We ran r2SCAN ΔSCF on r2SCAN+rVV10 geometries on a surface Hf atom (bonded to 5 O, and to C of the adsorbate; 1.6 Å below the adsorbate-free surface's top heavy atom) beside intact adsorbed C2H2 on hydroxyl-covered monoclinic HfO₂(-111) with OH densities of 2.3 nm⁻² (terminal) and 2.3 nm⁻² (bridging) (coverage 0.76 per nm²) (remark: its lab check passed, but had no case like this; its calibration, in a metal, may not carry over; a bond of the surface opens; less sure for a transition metal in a compound) and found that its Hf 4f7/2 binding energy (referenced to the vacuum level of the adsorbate-free surface, calibrated to one measured line) is 21.10 eV.

We ran PBEsol ΔSCF on r2SCAN+rVV10 geometries on a Hf atom (bonded to 4 Cl, and to F of the surface) of intact adsorbed HfCl4 on β-Si3N4(0001) with 6.0 F and 6.0 NH per nm² (coverage 0.67 per nm²) (remark: its lab check passed, but had no case like this; its calibration, in a metal, may not carry over; less sure for a transition metal in a compound) and found that its Hf 4f7/2 binding energy (referenced to the vacuum level of the adsorbate-free surface, calibrated to one measured line) is 22.73 eV.

When a Hf atom (bonded to 4 Cl, and to O of the surface) of intact adsorbed HfCl4 on hydroxyl-covered wurtzite-type ZnO(0001) bearing 5.6 bridge-bonded OH groups per square nanometer (coverage 0.92 per nm²) is calculated with HSE06 ΔSCF on r2SCAN+rVV10 geometries (remark: its lab check passed, but had no case like this; the slab has an unscreened polarization field; the slab's own field lowers the top's lines by roughly 0.2 eV against the substrate's; its calibration, in a metal, may not carry over; a bond of the surface opens; less sure, as electrons probably drifted into a level that the hole pulls down; less sure for a transition metal in a compound), the Hf 4f7/2 binding energy (referenced to the vacuum level of the adsorbate-free surface, calibrated to one measured line) is 20.18 eV.

When a Hf atom (bonded to 4 O, and to Mo of the surface) of intact adsorbed Hf(OEt)4 on bare Mo(110) (coverage 0.65 per nm²) is calculated with PBEsol ΔSCF on r2SCAN+rVV10 geometries (remark: its lab check passed, but had no case like this; its calibration, in a metal, may not carry over; less sure for a transition metal in a compound), the Hf 4f7/2 core-level binding energy relative to E_F (calibrated against one experimental peak) is 15.00 eV.

We ran PBEsol ΔSCF on r2SCAN+rVV10 geometries on a Hf atom (bonded to 4 O, and to 3 O of the surface) of intact adsorbed Hf(OiPr)4 on amorphous Al₂O₃ bearing 7.2 OH groups per square nanometer (coverage 0.45 per nm²) (remark: its lab check passed, but had no case like this; one small patch, and a learned potential made the glass; the surface is metastable, as it has a lower form; its calibration, in a metal, may not carry over; less sure for a transition metal in a compound) and found that its Hf 4f7/2 binding energy (referenced to the vacuum level of the adsorbate-free surface, calibrated to one measured line) is 20.85 eV.

When a Hf atom (in C12H33HfN4, which has no bond to the surface; bonded to 4 N) of reacted Hf(NEtMe)4 (turned into C12H33HfN4 (with H from the slab, with no bond to the surface)) on Ru(0001), with a full layer of H in fcc hollows (coverage 0.63 per nm²) is calculated with PBEsol ΔSCF on r2SCAN+rVV10 geometries (remark: its lab check passed, but had no case like this; its calibration, in a metal, may not carry over; other products may be lower; a charge-transfer final state, so the main line may lie higher; less sure for a transition metal in a compound), the Hf 4f7/2 core-level binding energy relative to E_F (calibrated against one experimental peak) is 15.91 eV.

We ran r2SCAN ΔSCF on r2SCAN+rVV10 geometries on a Hf atom (bonded to 4 O, and to 2 O of the surface) of intact adsorbed Hf(OMe)4 on hydroxylated anatase TiO2(001), with 4.7 terminal OH per nm² (coverage 0.78 per nm²) (remark: its lab check passed, but had no case like this; the real surface's full reconstruction is left out; its calibration, in a metal, may not carry over; less sure for a transition metal in a compound) and found that its Hf 4f7/2 binding energy (referenced to the vacuum level of the adsorbate-free surface, calibrated to one measured line) is 22.26 eV.

When a Hf atom (bonded to 4 N, and to O of the surface) of intact adsorbed Hf(NMe2)4 on AlN(0001) with 0.75 ML OH and 0.25 ML H₂O together capping every top Al atom (coverage 1.00 per nm²) is calculated with r2SCAN ΔSCF on r2SCAN+rVV10 geometries (remark: its lab check passed, but had no case like this; the slab has an unscreened polarization field; the surface is metastable, as it has a lower form; the slab's own field lowers the top's lines by roughly 0.55 eV against the substrate's; its calibration, in a metal, may not carry over; at best metastable, as a reacted form is lower; less sure for a transition metal in a compound), the Hf 4f7/2 binding energy (referenced to the vacuum level of the adsorbate-free surface, calibrated to one measured line) is 20.26 eV.